Task: estimate the r²SCAN on HSE06 geometries result for a nearest-neighbor V_Al–C_Al pair in α-Al2O3 (R-3c, no. 167) (charge 0, spin 1, about C1 symmetry, nucleus: Al with 6 O at 1.81 to 2.05 Å, 4.23 Å from the atom with the most spin) (remark: the ground state is unsure; the isotropic part lacks core polarization).
Answer: a_iso(²⁷Al) -9.20 MHz and ²⁷Al anisotropic hyperfine constant b (A∥ = a + 2b) 0.32 MHz